First-principles data

Fe-Pt-Ga compound FePt2Ga (space group I4/mmm), under uniaxial strain of -1% in the [001] direction
functional: DFT-PBEsol
V/N: 13.9 Å^3/atom

ZnWO4 (space group P2/c), +2% biaxial strain in the (010) plane
functional: DFT-r2SCAN
average electron effective mass: 1.81 m0

Ca2Rh2Zn (space group Immm)
functional: MACE-MPA-0 (machine-learned potential)
lowest zone-center optical phonon frequency (negative if imaginary): 85.77 cm⁻¹

Co-Pd compound Co4Pd5 (space group I4/mmm)
functional: DFT-PBEsol
total magnetic moment per atom: 0.97 μB per atom

Co-Pd-Ni compound Co2Pd3Ni2 (space group R3m)
functional: SevenNet-l3i5 (machine-learned potential)
C44: 54.47 GPa
Hill-averaged Poisson ratio: 0.347
polycrystalline P-wave velocity: 5.256 km s⁻¹
polycrystalline shear wave velocity: 2.543 km s⁻¹
elastic-constant Debye temperature TD: 361.0 K

C4H8N2O2Se (space group P-1), -0.5% biaxial strain in the (010) plane
functional: r2SCAN+D3(BJ)-ATM
V/N: 9.7 Å^3/atom

ScIn2SiS2 (space group C2/c), P = 4 GPa
functional: DFT-r2SCAN
longest In bond length in the first coordination shell: 3.051 Å
relative volume variation: -6.051 %

Mn-Ni compound MnNi2 (space group C2/m), under uniaxial strain of +0.75% in the [010] direction
functional: DFT-r2SCAN
calculated electronic band gap: 0.00 eV

cadmium zinc selenide (Cd3ZnSe4) (space group P-43m), at the lattice parameters of Cd3ZnS4
functional: DD-r2SCANH
calculated smallest direct gap: 2.337 eV

Hf-Co-Ga compound Hf6CoGa2 (space group P-62m), P = 8 GPa
functional: DFT-r2SCAN
cell length a: 7.575 Å
unit cell dimension c: 3.249 Å
ρ: 13.06 g/cm3
avg. NN distance rNN: 2.681 Å
shortest Co–neighbor distance in the first coordination shell: 2.502 Å
longest Co bond length in the first coordination shell: 2.502 Å

CsCl-type ReAl
functional: CHGNet 0.3.0 (machine-learned potential)
V/N: 14.3 Å^3/atom

lithium tantalum oxide (Li7TaO6) (space group R3)
functional: DFT-r2SCAN
remark: doubtful
average electron effective mass: 2.67 m0

Cs3TaSe4 (space group I-42m)
functional: DFT-PBEsol
hole effective mass mh* harmonically averaged over directions: 1.889 m0

Ag3Cd2AsO6 (space group C2/m)
functional: MACE-MPA-0 (machine-learned potential)
V/N: 14.9 Å^3/atom

Cs3VO2S2 (space group Imm2)
functional: DFT-HSE06
calculated electronic band gap: 3.38 eV

calcium lead telluride (CaPb4Te5) (space group I4/m)
functional: HSEsol
calculated smallest direct gap: 1.636 eV
median photon energy of the optical transitions: 2.664 eV